r2SCAN+rVV10 run on hydroxylated m-ZrO₂(1̄11) slab with 4.5 bridge-bonded OH per nm² of surface, surface Zr atom (bonded to 7 O; 1.6 Å below the adsorbate-free surface's top heavy atom) beside reacted H2O2 (split into HO2 (on Zr) and H (on O)), adsorbed at an areal density of 0.75/nm² (remark: other products may be lower) finished: shortest Zr-O bond distance = 2.03 angstrom, d_max(Zr–O) = 2.44 angstrom
r2SCAN+rVV10 run on wurtzite Al₀.₇₅Sc₀.₂₅N with substitutional Zn on 12.5% of cations, charge-compensated by N vacancies on 4.17% of the N sublattice, zero pressure, single Al₃₀Sc₁₂Zn₆N₄₆ SQS realization, lowest switching path found with all atoms free to move independently, 48 f.u. finished: volume per cation at the transition state = 23.14 Å^3, c/a ratio in the transition-state geometry = 1.517, computed Eg (at the transition state) = 1.47 eV
rev-vdW-DF2 run on N₂H₄* → NH₂NH* + H* on Mo(110) precovered with 10.7 O/nm², A = 1.12 nm² (remark: this method missed its lab check on clean surfaces' barriers; the layer rearranges into a lower form than its reference; the layer has a lower arrangement that the search missed; the barrier may be too high, as the path starts above the reactants' lowest state) finished: reverse barrier referenced to the products adsorbed separately = 1.81 eV
HSE06 run on an O vacancy holding one H in amorphous In-Ga oxide (In:Ga = 1:5) (remark: a learned potential made the glass; not checked against measurements) finished: site-to-site variation (standard deviation) of the lowest single-step migration energy, H moving among metals at charge +1 = 0.58 eV, std. dev. over sites of the lowest single-hop barrier, H from metal to hydroxyl, charge +1 = 0.26 eV
ωB97M-V/SMD//B3LYP-D4 run on the aqueous cleavage of the Si-Si bond of Si(GeH3)2(OH)-SiH3 (a cluster model of SiGe) by F⁻, 3 further explicit waters, etchant at 1 mol/L, associative path (remark: this method missed its lab check) finished: electronic energy of the reactant complex relative to the isolated reactants = -49.5 kJ mol⁻¹, ΔE_elec of TS1 (Si-F formation) vs. separated reactants = -35.1 kJ mol⁻¹, electronic energy of INT1 (adduct) relative to the isolated reactants = -43.8 kJ mol⁻¹, second-transition-state electronic energy ΔE measured from the isolated reactants (Si–Si bond scission) = 6.4 kJ mol⁻¹, relative electronic energy of the second intermediate (bond cleaved, new group at the center, separated reactants set to zero) = -7.2 kJ mol⁻¹, electronic energy ΔE of the third TS (transfer of H) measured from the isolated reactants = 0.6 kJ mol⁻¹
GGA-PBEsol run on monoclinic (P21/c) ZrO2 with Al on 6.25% of the cation sites, Ce on 3.12% of the cation sites and compensating vacancies on 1.56% of the O sites, stress-free, one quasi-random Zr29Al2CeO63 cell (remark: not checked against measurements) finished: ΔE relative to the polar Pca2_1 phase = -42.2 meV per formula unit
rev-vdW-DF2 run on HCOO adsorbed on Rh(211) finished: net adsorbate charge (Bader partitioning of the electron density) = -0.53 e, work function change upon adsorption at one adsorbate per 1.07 nm² = -0.14 eV, highest-frequency harmonic mode of the adsorbate = 2951 cm-1
RPBE ΔSCF on r2SCAN+rVV10 geometries run on clean (100) surface of TiN, F atom (bonded to Si, and to Ti of the surface; one of 4 alike) of intact adsorbed SiF4, adsorbed at an areal density of 0.86/nm² (remark: not checked against measurements) finished: F 1s core-level shift (CLS) from F bound to Si in gas-phase SiF₄ after conversion to the vacuum scale by adding the adsorbate-free surface's work function = -4.85 eV